{"compound": "a free-standing (011) film of 12 cation layers cut from polar orthorhombic (Pca21) HfO2", "system": "polar axis c, with 3 H2O taken up on each face and 1 × (H⁺ taken off on the positive face and H⁺ added on the negative face) per 37 Å² cell", "method": "r2SCAN+rVV10", "remark": "not checked against measurements", "out-of-plane distance between metal-ion layers 7 and 8, numbered from the positively poled face [angstrom]": 1.774, "out-of-plane distance between metal-ion layers 8 and 9, numbered from the positively poled face [angstrom]": 1.780, "out-of-plane distance between metal-ion layers 9 and 10, numbered from the positively poled face [angstrom]": 1.773, "out-of-plane distance between metal-ion layers 10 and 11, numbered from the positively poled face [angstrom]": 1.800, "out-of-plane distance between metal-ion layers 11 and 12, numbered from the positively poled face [angstrom]": 1.702}
{"compound": "a free-standing (011) film of 8 cation layers cut from polar orthorhombic (Pca21) Hf0.5Zr0.5O2", "system": "polar axis c, Hf and Zr in alternate planes, with 2 × (F⁻ added on the positive face and O replaced by F on the negative face) per 37 Å² cell, faces named by its polarization as cut", "method": "r2SCAN+rVV10", "remark": "not checked against measurements; the film left that phase as it relaxed, and what it became depends on the search", "out-of-plane distance between metal-ion layers 7 and 8, numbered from the positively poled face [angstrom]": 1.519}